{"compound": "4H-silicon carbide", "space_group": "P63mc, #186", "system": "pair made of a Be dopant on a Si site and O at an interstitial site, 4H polytype, charge -1, spin 1/2, on the quasi-cubic site of Si, about Cs symmetry, nucleus: C with 1 O at 1.36 Å and 2 Si at 1.81 Å, with the most spin", "method": "HSE06", "isotropic ¹³C hyperfine coupling a [MHz]": 76.3, "axial ¹³C hyperfine coupling b (A∥ = a + 2b) [MHz]": 67.7, "net spin on the atom (in its Voronoi cell) [electrons]": 0.679, "net s spin on the atom (in its PAW sphere) [electrons]": 0.023, "net p spin on the atom (in its PAW sphere) [electrons]": 0.361}
{"compound": "magnesium oxide (MgO)", "space_group": "Fm-3m, #225", "system": "Ti dopant on a Mg site, net charge +2 e", "method": "PBEsol (partly with r2SCAN force constants) + T-matrix", "remark": "not checked against measurements; the defect's scattering is probably a little low; a charged defect's resonance can depend on the cell's size", "lowest resonant phonon-scattering frequency (sharp or broad, from the scattering phase shifts) [THz]": 10}
{"compound": "the aqueous equilibrium [Ba(C2H7O7P2)(H2O)6]⁺ + H2O ⇌ [Ba(C2H6O7P2)(H2O)7] + H⁺", "system": "ligand, in any protonation state: 1-hydroxyethane-1,1-diphosphonate", "method": "ωB97M-V/SMD//B3LYP-D4 with 12 explicit outer waters", "remark": "this method missed its lab check; the method's mean absolute error on like measurements is 1.6 log units", "pKa at 25 °C": -4.0, "standard Gibbs energy of reaction at 25 °C [kJ/mol]": -22.9}
{"compound": "surface-hydroxylated anatase TiO2(001) (4.7 OH_t/nm²)", "system": "Ti atom (in HI2OTi; bonded to O and 2 I, and to 2 O of the surface) of the adsorbed product of the step O-TiI3* + H2O → O-TiI2(OH)* + HI (earlier: TiI4 binds at O-H and loses I as HI), coverage 0.78 × 10¹⁴ cm⁻²", "method": "r2SCAN ΔSCF on r2SCAN+rVV10 geometries", "remark": "not checked against measurements; the real surface's full reconstruction is left out; the product may have lower forms; less sure for a transition metal in a compound", "core-level Ti 2p3/2 binding-energy shift (relative to Ti bonded to 4 I in gaseous titanium tetraiodide) [eV]": -0.47, "initial-state part of the Ti 2p3/2 shift (relative to Ti bonded to 4 I in gaseous titanium tetraiodide) [eV]": 0.14, "final-state (screening) part of the Ti 2p3/2 shift (relative to Ti bonded to 4 I in gaseous titanium tetraiodide) [eV]": -0.61}
{"compound": "Ti at the Ir(111)/3C-SiC(111) coincidence interface with Si-terminated SiC", "system": "substituting on the most open Ir site, one solute atom per 0.77 nm², matched at 4:3 surface cells, rotated by 30°, SiC strained by 1.9% and 1.9%", "method": "r2SCAN", "remark": "not checked against measurements; an idealized interface, with no sites tried inside the SiC", "segregation energy from a substitutional site in bulk Ir (negative if bound) [eV]": -0.19}
{"compound": "hafnium oxide (HfO2)", "space_group": "Pca21, #29", "system": "pair made of a Si dopant on a Hf site and a Si dopant on a Hf site, charge -1, spin 1/2, about C1 symmetry, nucleus: O with 1 Si at 1.67 Å and 2 Hf at 2.05 to 2.24 Å, 1.67 Å from the atom with the most spin", "method": "HSE06", "remark": "this charge is never the stable one; the electron may be partly the host's own", "principal ¹⁷O hyperfine value (smallest in size) [MHz]": -37.3, "principal ¹⁷O hyperfine value (middle in size) [MHz]": -38.0, "principal ¹⁷O hyperfine value (largest in size) [MHz]": -59.8, "core-polarization part of the isotropic ¹⁷O hyperfine coupling [MHz]": 4.90}
{"compound": "wurtzite gallium nitride", "space_group": "P63mc, #186", "system": "pair made of a Fe dopant on a Ga site and a Sn dopant on a Ga site, charge 0, spin 2, about Cs symmetry, nucleus: N with 2 Ga at 1.92 Å, 1 Sn at 2.00 Å and 1 Fe at 2.10 Å, 2.1 Å from the atom with the most spin", "method": "r2SCAN on HSE06 geometries", "remark": "in a test radical the isotropic part was over 25% off the all-electron value", "isotropic ¹⁴N hyperfine coupling a [MHz]": 5.38, "axial ¹⁴N hyperfine coupling b (A∥ = a + 2b) [MHz]": 0.66}
{"compound": "HZO (HfZrO4)", "space_group": "Pc, #7", "system": "pair made of a W dopant on a Hf site and a Zr vacancy, polar orthorhombic phase, Hf and Zr in alternate (001) planes, charge -1, spin 1/2, about C1 symmetry, nucleus: W with 7 O at 1.82 to 2.38 Å, part of the defect, 4.86 Å from the atom with the most spin", "method": "PBEsol on HSE06 geometries", "remark": "transition-metal guests' couplings missed their lab check; this charge is never the stable one; the isotropic part lacks core polarization", "axial ¹⁸³W hyperfine coupling b (A∥ = a + 2b) [MHz]": 0.04}
{"compound": "amorphous-phase In2O3", "system": "O atom (bonded to 4 In; 3.43 Å from the defect) at an O vacancy with one H 3.8 Å away (charge -1; as H on metal; the missing O was bonded to 3 In; the metals nearest to the vacant site are In at 1.8 Å, In at 1.9 Å, In at 2.2 Å, In at 3.5 Å and In at 3.5 Å)", "method": "r2SCAN", "remark": "such values missed their lab check; a learned potential made the glass; it may ionize in a larger cell; metals trap two of the electrons, and in HSE06 such forms are almost never as stable as charge +1", "quadrupole coupling C_Q of ¹⁷O [MHz]": 1.98, "field-gradient asymmetry η": 0.87}
{"compound": "near-interface H interstitial in SiO2/Si(001)", "system": "0.5 Å into the Si from interface 1, bonded to 2 Si at charge +1, bonded to 1 Si at charge -1", "method": "TASK", "remark": "one site in one model; its depth differs with its charge; the same calculation in HSE06 missed its lab check", "transition level above valence band of Si (+1/0) [eV]": 0.64, "transition level above valence band of Si (0/-1) [eV]": 0.68}
{"compound": "InGaZnO4 (R3m) with B on 6.25% of the Zn sites (7.7×10²⁰ cm⁻³)", "system": "crystal with Ga and Zn in separate layers, periodic array of neutral dopants, at the undoped r2SCAN lattice, site symmetry m, no spin-orbit coupling", "method": "TASK on r2SCAN geometries", "remark": "the same calculation in HSE06 missed its lab check; another form is close in energy, and other methods may prefer it", "computed change in the band gap on doping (between the host-like band edges) [eV]": -0.049}
{"compound": "second transition state in the aqueous cleavage of the Si-O bond of Si(NH2)(OH)2-OSiH3 (a cluster model of silicon oxynitride) by water (helped by NH3)", "system": "3 further explicit waters, etchant at 1 mol/L, associative path; at this point: Si-O breaks", "method": "B3LYP-D4/C-PCM", "Si-O distance (bond to the leaving group) [Å]": 2.393, "magnitude of the imaginary frequency [cm-1]": 139}
{"compound": "reaction Si2H6* → 2 SiH3* on Co/Si-terminated CoSi(100) precovered with 0.6 iPr-dad per nm²", "system": "1.56 nm² cell, iPr-dad: 1,4-diisopropyl-1,4-diazabutadiene", "method": "harmonic transition-state theory on rev-vdW-DF2", "remark": "this method missed its lab check on clean surfaces' barriers", "log10 of the backward rate constant in s⁻¹ (300 °C, per site at unit coverages)": 2.4, "log10 of the reaction probability per collision from the gas (300 °C, if the layer doesn't block it)": 0.0}
{"compound": "freestanding (110)-oriented rutile SnO2 (P42/mnm) film 6 cation layers thick", "system": "2×1 surface cell, unpassivated surfaces, 2 Al_Sn and 1 V_O per 43 Å² supercell, dopants in the central layers of the slab", "method": "one-shot HSE06 on r2SCAN+rVV10 orbitals and geometries", "remark": "not checked against measurements; the k-mesh can miss a band edge", "ionisation energy (face with the higher vacuum level) [eV]": 8.63, "ionisation energy (face with the lower vacuum level) [eV]": 8.55, "electron affinity (face with the higher vacuum level) [eV]": 6.25, "electron affinity (face with the lower vacuum level) [eV]": 6.17, "computed band gap (counting any surface states) [eV]": 2.4}
{"compound": "hydroxylated α-Al2O3(0001), with 15.3 bridging OH per nm²", "system": "Pt atom (in a molecule with no bond to the surface; bonded to 8 C) of intact adsorbed Pt(MeCp)Me3, coverage 0.73 per nm²", "method": "r2SCAN ΔSCF on r2SCAN+rVV10 geometries", "remark": "not checked against measurements; less sure for a transition metal in a compound", "core-level Pt 4f7/2 binding-energy shift (relative to Pt bonded to 8 C in gaseous Pt(MeCp)Me3) [eV]": -0.72, "initial-state part of the Pt 4f7/2 shift (relative to Pt bonded to 8 C in gaseous Pt(MeCp)Me3) [eV]": 0.00, "final-state (screening) part of the Pt 4f7/2 shift (relative to Pt bonded to 8 C in gaseous Pt(MeCp)Me3) [eV]": -0.72}
{"compound": "amorphous In-Ga-Zn oxide (In:Ga:Zn = 3:2:1)", "system": "O atom (bonded to 3 In and 1 Ga; 3.07 Å from the defect) at interstitial H (charge +1; as a hydroxyl; nearest metals Zn at 2.4 Å, Ga at 2.5 Å, Zn at 2.5 Å, In at 2.9 Å and In at 3.1 Å)", "method": "LAK on r2SCAN geometries", "remark": "such values missed their lab check; a learned potential made the glass", "quadrupole coupling C_Q of ¹⁷O [MHz]": -2.51}
{"compound": "second transition state in the aqueous cleavage of the Si-N bond of Si(CH3)(NH2)2-NHSiH3 (a cluster model of SiCN) by HO2⁻ (keeping its O-O bond)", "system": "3 further explicit waters, etchant at 1 mol/L, associative path; at this point: H transfer", "method": "B3LYP-D4/C-PCM", "Si-N distance (bond to the leaving group) [Å]": 1.983, "magnitude of the imaginary frequency [cm-1]": 1052}
{"compound": "zinc blende GaN co-doped with 12.5% Zn and 4.17% W on the cation sites", "system": "relaxed lattice parameters and positions (zero stress), one Ga40Zn6W2N48 SQS, no configurational averaging", "method": "r2SCAN", "remark": "not checked against measurements", "energy relative to the wurtzite phase [meV per formula unit]": 4.8}
{"compound": "V_N near the Al2SiO5/GaN(0001) interface", "system": "in the GaN, 1.5 Å away from interface 1 with Al2SiO5, gallium face (0001)", "method": "HISS", "remark": "one site in one model; a metastable level in HSE06; the defect moves or rebonds away from this site; the same calculation in HSE06 missed its lab check", "transition level above valence band of GaN (+1/0) [eV]": 3.97}
{"compound": "otherwise H-passivated (110) surface of Si", "system": "band of the bend of SiH bonded to three Si (mixed with the bend of SiH bonded to Ge and two Si; 4 modes per cell) beside the reacting site before the step SiH2Cl2(g) → SiH2Cl* + Cl* (at two bonded surface atoms (bare Si and bare Ge)), cell area 1.3 nm²", "method": "rev-vdW-DF2", "harmonic wavenumber (intensity-weighted mean) [cm-1]": 602}
{"compound": "(101)-oriented α-cristobalite SiO2 with a single-silanol surface concentration of 4.9 × 10¹⁴ cm⁻²", "system": "surface O atom (bonded to H and Si, and to Y of the adsorbate; donating an H bond to O; level with the adsorbate-free surface's top heavy atom) beside the adsorbed product of the step O-Y(MeCp)2* + O3 → O-Y(MeCp)(MeCpO3)* (earlier: Y(MeCp)3 binds at O-H and loses MeCp as MeCpH), coverage 0.61 × 10¹⁴ cm⁻²", "method": "HSE06 ΔSCF on r2SCAN+rVV10 geometries", "remark": "its lab check passed, but had no case like this; the product may have lower forms", "core-level O 1s binding energy (from the vacuum level of the adsorbate-free surface, calibrated to one measured line) [eV]": 539.09, "core-level O 1s binding-energy shift (relative to the substrate's own line) [eV]": 1.14}
{"compound": "Cl-terminated Si0.5Ge0.5(100)-(2×1) (one Cl per dimer atom)", "system": "C atom (in C2H5; bonded to 3 H and C) of reacted ZnEt2 (split into C2H5ClZn (with Cl from the slab, on Cl) and C2H5 (on Ge)), coverage 0.82 × 10¹⁴ cm⁻²", "method": "HSE06 ΔSCF on r2SCAN+rVV10 geometries", "remark": "not checked against measurements; one random arrangement of the alloy; other products may be lower", "core-level C 1s binding-energy shift (relative to C bonded to 3 H and C in gaseous ZnEt2) [eV]": -0.56}
{"compound": "zinc blende Al0.75Sc0.25N co-doped with 8.33% Mg and 8.33% Ti on the cation sites", "system": "relaxed lattice parameters and positions (zero stress), one Al28Sc12Ti4Mg4N48 SQS, no configurational averaging", "method": "r2SCAN+rVV10", "remark": "not checked against measurements", "energy relative to the wurtzite phase [meV per formula unit]": 115.7}
{"compound": "indium gallium oxide (amorphous, 1 In per 1 Ga)", "system": "O atom (bonded to 1 In and 2 Ga; 3.02 Å from the defect) at an O vacancy with one H 3.2 Å away (charge -1; as H on metal; the missing O was bonded to 1 In and 2 Ga; the metals nearest to the vacant site are In at 1.7 Å, Ga at 1.7 Å, Ga at 2.2 Å, Ga at 2.6 Å and Ga at 3.5 Å)", "method": "r2SCAN", "remark": "such values missed their lab check; a learned potential made the glass; metals trap two of the electrons, and in HSE06 such forms are almost never as stable as charge +1; includes a lasting rearrangement of the glass", "quadrupole coupling C_Q of ¹⁷O [MHz]": 5.11, "field-gradient asymmetry η": 0.44}
{"compound": "(10-10)-oriented AlN whose outermost Al atoms each carry one NH2 and whose outermost N atoms each carry one H", "system": "O atom (in C2H3O2, which has no bond to the surface; bonded to C; accepting 3 H bonds from N; one of 2 alike) of reacted acetic acid (split into C2H3O2 (with no bond to the surface) and H (on N)), coverage 1.08 × 10¹⁴ cm⁻²", "method": "r2SCAN ΔSCF on r2SCAN+rVV10 geometries", "remark": "its lab check passed, but had no case like this; other products may be lower", "core-level O 1s binding energy (from the vacuum level of the adsorbate-free surface, calibrated to one measured line) [eV]": 534.93}
{"compound": "ScAl7N8", "space_group": "Cm", "system": "interstitial Cl, an ordered alloy", "method": "r2SCAN with HSE06 band edges", "remark": "a lower state may be missing; not converged with the cell's size; the host's gap may be too narrow", "transition level above valence band (+1/-1) [eV]": 3.15, "transition level below conduction band (+1/-1) [eV]": 2.19}
{"compound": "CuAu-type InGaAs2", "system": "pair made of a Be dopant on a Ga site and an As vacancy, In and Ga in alternate (001) planes (the real alloy is mostly random), charge +2, Cs symmetry, local vibrational mode: the 3rd highest of 3", "method": "PBEsol at r2SCAN's lattice", "harmonic wavenumber (64-site cell, one k-point) [cm-1]": 281}
{"compound": "Cr at the Cu Σ3 (112)[1-10] symmetric tilt GB (fcc)", "system": "solute swapped for a Cu atom 2.5 Å from the plane of the boundary, one per 0.63 nm² of boundary area", "method": "r2SCAN", "remark": "this method missed its lab check", "segregation energy from a substitutional site in bulk Cu (negative if bound) [eV]": 0.02}
{"compound": "indium gallium oxide (amorphous, 1 In per 2 Ga)", "system": "O atom (bonded to 1 In and 2 Ga; 3.28 Å from the defect) at interstitial H (charge +1; as a hydroxyl; nearest metals Ga at 2.3 Å, Ga at 2.5 Å, Ga at 2.6 Å, In at 2.8 Å and In at 2.9 Å)", "method": "r2SCAN", "remark": "such values missed their lab check; a learned potential made the glass", "quadrupole coupling C_Q of ¹⁷O [MHz]": 4.91, "field-gradient asymmetry η": 0.41}
{"compound": "gallium zinc oxide (amorphous, 1 Ga per 1 Zn)", "system": "O atom (bonded to 2 Ga and 1 Zn; 3.23 Å from the defect) at an O vacancy (charge 0; the missing O was bonded to 1 Ga and 3 Zn; nearest metals Zn at 1.6 Å, Zn at 1.6 Å, Zn at 1.9 Å, Ga at 2.2 Å and Ga at 3.2 Å)", "method": "HSE06 on r2SCAN geometries", "remark": "such values missed their lab check; a learned potential made the glass", "quadrupole coupling C_Q of ¹⁷O [MHz]": 5.53}
{"compound": "C", "space_group": "Fd-3m", "system": "S on C's site next to S on C's site, charge +2, atom: C with 3 C at 1.52 to 1.54 Å and 1 S at 1.68 Å, 1.7 Å from the defect", "method": "PBEsol ΔSCF on r2SCAN geometries", "remark": "such values missed their lab check; one k-point can split like atoms by about 0.3 eV", "core-level C 1s binding-energy shift (relative to the perfect crystal) [eV]": 2.43}
{"compound": "diamond-cubic Ge", "space_group": "Fd-3m", "system": "P on Ge's site next to P on Ge's site, net spin 1 μB at charge +1 and 0 μB at charge 0", "method": "HSE06", "remark": "the pair isn't bound at some charges; such barriers missed their lab check, and real ones can be far lower", "Marcus capture barrier (electron capture at charge +1) [eV]": 0.10, "classical capture barrier from the configuration-coordinate curves (hole capture at charge 0) [eV]": 0.06, "Marcus capture barrier (hole capture at charge 0) [eV]": 0.04}